compound	system	theory	remark	¹⁴N Fermi contact hyperfine constant [MHz]	nitrogen-14 anisotropic hyperfine parameter (A∥ − a)/2 [MHz]	¹⁴N NQCC [MHz]	∫(ρ↑ − ρ↓) dV over the atom's Voronoi cell [electrons]
GaN	complex of the Ga vacancy and a Mn dopant on a Ga site (V_Ga–Mn_Ga), charge -2, spin 3/2, about Cs symmetry, nucleus: N with 1 Mn at 1.72 Å and 2 Ga at 1.94 Å, 1.72 Å from the atom with the most spin	DD-PBE0 on HSE06 geometries	may be spin-contaminated	-7.68	-3.32	-1.02	-0.273